DFT results

We ran HSE06 on interstitial K in Si2CN4 (space group Aea2) and found that its d_min(K–C), q = +1 is 2.64 Å.
When one H atom captured by the Co monovacancy in cobalt monosilicide (space group P213, No. 198) (hydrogen with 2 Co and 1 Si in its coordination shell) is calculated with r2SCAN (remark: not checked against measurements), the binding energy Eb between the vacancy and the H interstitial (zero-point vibrations omitted, positive if binding is favourable) is 0.23 eV and the interstitial H–vacancy binding energy including zero-point energy (positive = attractive) is 0.26 eV.
We ran PBEsol at r2SCAN's lattice on Al on La's site in hexagonal La2O3 (space group P-3m1) (charge -1, Cs but nearly C3v symmetry, local vibrational mode: the 3rd highest of 4, mostly of atoms other than the defect's Al) (remark: its lab check passed, but had no case like this) and found that its harmonic wavenumber is 636 cm-1.
When the surface reaction [Rh(CH3C(O)CHC(CH2)O)(acac)]_ad → [Rh(acac)]_ad + [CH3C(O)CHC(CH2)O]_ad on the (100) facet of Rh (acac: acetylacetonate) is calculated with harmonic transition-state theory on optB88-vdW//rev-vdW-DF2 (remark: the same calculation in rev-vdW-DF2 missed its lab check on barriers; DFT didn't follow the whole path), the decadic logarithm of the forward rate coefficient in s⁻¹ at 200 °C is 0.2, the decadic logarithm of the forward rate coefficient in s⁻¹ at 300 °C is 2.6, the decadic logarithm of the forward rate coefficient in s⁻¹ at 400 °C is 4.2 and the log10 kb (s⁻¹ per site, unit coverages) at 300 °C is 1.5.
We ran PBEsol + Landauer transport on F at the Σ9 (114)[1-10] symmetric tilt grain boundary in fcc Ir (taking the place of iridium atoms, 3.19 solute atoms per square nanometre) (remark: the same calculation in r2SCAN missed its lab check on pure metals' clean boundaries; a lower structure may exist; may not be converged) and found that its ΔγGB (specific resistance change from the clean GB) is 0.176 fΩ m², its RA product is 0.719 fΩ m², its ⟨R⟩, average electron reflection probability is 59.7 % and its Landauer conductance per unit cross-sectional area is 0.8309 ×10¹⁵ S/m².
When a vacancy of Si next to interstitial Li in diamond cubic Si (space group Fd-3m) (charge +1, spin 1, about C3v symmetry, nucleus: Si with 4 Si at 2.35 to 2.36 Å, 3.69 Å from the atom with the most spin, mean of 6 alike) is calculated with PBEsol on HSE06 geometries (remark: the isotropic part lacks core polarization), the A_iso(²⁹Si) is -6.15 MHz and the b(²⁹Si) (A∥ = a + 2b) is -1.96 MHz.
We ran LAK ΔSCF on r2SCAN geometries on an O atom (of a hydroxyl; neighbours Ga at 2.02 Å (which has 6 O), In at 2.26 Å (5 O), In at 2.35 Å (7 O); H at 0.994 Å; 0.99 Å from the defect) at interstitial H (charge -1; as a hydroxyl; nearest metals Ga at 2.3 Å, Ga at 2.5 Å, In at 2.5 Å, Ga at 2.9 Å and In at 3.0 Å) in amorphous oxide of In and Ga in the atomic ratio 1:2 (remark: a learned potential made the glass; metals trap two of the electrons, and in HSE06 such forms are almost never as stable as charge +1; includes a lasting rearrangement of the glass; without the cell's charged background, about 0.2 eV higher per unit of positive charge) and found that its O 1s core-level binding energy shift relative to the O average in the defect-free film is 1.02 eV.
We ran r2SCAN+rVV10 with HSE06 band edges on selenium at the tellurium position (SeTe) in zinc blende ZnTe (at the chemical-potential limit giving the lowest formation energy, Δμ(Se) = -0.59 eV, Δμ(Te) = 0 eV (elemental references)) (remark: not checked against measurements) and found that its defect formation energy at the valence band maximum (q = 0) is 0.15 eV and its defect formation energy at mid-gap is 0.15 eV.
We ran PBEsol on rescaled r2SCAN geometries (VASP) on N in an interstitial site at the coherent twin boundary with (111) twin plane in silver (space group Fm-3m, No. 225) (most favorable bulk site taken as the zero of energy) (remark: not checked against measurements) and found that its E_site at d = 1.1 Å from the fault center (next to 6 Ag) is -0.118 eV.
We ran ωB97X-D3(BJ) on gaseous Fe(chd)(CO)3 (name: tricarbonyl(1,3-cyclohexadiene)iron) and found that its Hirshfeld charge of the iron atom is 0.00 e, its Hirshfeld charge on the 1,3-cyclohexadiene ligand is 0.00 e, its minimum Hirshfeld fragment charge of one carbonyl ligand is -0.01 e and its maximum Hirshfeld ligand charge q_max(CO) is 0.00 e.
When C on S's site next to Cl on S's site in 2H-MoS2 (space group P63/mmc) (2H polytype, at the measured lattice, charge 0, C3v symmetry, local vibrational mode: the highest of 2, 2-fold degenerate) is calculated with r2SCAN, the mode kinetic energy fraction on the defect C is 0.93.
When a complex of scandium at the hafnium position and silicon at the hafnium position (ScHf–SiHf) in ordered Hf0.5Zr0.5O2 (space group Pc, No. 7) (polar orthorhombic phase, Hf and Zr in alternate (001) planes, charge 0, spin 1/2, about C1 symmetry, nucleus: Zr with 7 O at 2.01 to 2.50 Å, 2.5 Å from the atom with the most spin) is calculated with DD-PBE0 on HSE06 geometries (remark: a lower, rearranged state exists), the e²qQ/h (⁹¹Zr) is -63.1 MHz and the spin-up minus spin-down electron count in the atom's Voronoi cell is -0.004 electrons.
We ran r2SCAN with HSE06 band edges on oxygen in an interstitial position (O_i) in YAl3N4 (space group Cm, No. 8) (ordered alloy) (remark: a lower state may be missing; not converged with the cell's size; the host's gap may be too narrow) and found that its E(0/2+) - E_VBM is 0.67 eV and its E_CBM - E(0/2+) is 3.04 eV.
We ran optB88-vdW//rev-vdW-DF2 on SiH3 on Ru/Si-terminated CsCl-type RuSi(110) precovered with 8.2 Si atoms per square nanometre (0.97 nm² surface supercell) (remark: the same calculation in rev-vdW-DF2 missed its lab check on clean surfaces; a pose with a barely broken bond is lower; an adsorbed state may be short-lived) and found that its formation energy relative to SiH4(g) and H2(g) is -0.72 eV and its adsorption energy penalty vs. the clean surface (positive = weaker binding) is 0.48 eV.
We ran HISS on an intact Si-O bond near the HfSiO4/Si interface on the (001) face (0.1 Å into the Si from interface 1, the upper (001) face of Si against HfSiO4, total charge 0, reaction: among the atoms of Si-O + H2O, a step that breaks O-H and forms Si-O and O-H) (remark: one path at one site in one model; a more direct path may be much lower; not checked against measurements) and found that its activation energy of the forward reaction is 1.65 eV and its reverse activation energy is 0.39 eV.
We ran HSE06 on r2SCAN+rVV10 geometries on Ca- and Ta-codoped o-HfO2 (Pca2₁), Ca at 3.12% and Ta at 6.25% of the cation sublattice (stress-free, one SQS (Hf29Ta2CaO64), homogeneous switching, polar layers become spacers and spacers become polar) (remark: another path to the same state is lower) and found that its theoretical band-gap energy (at the transition state) is 5.80 eV.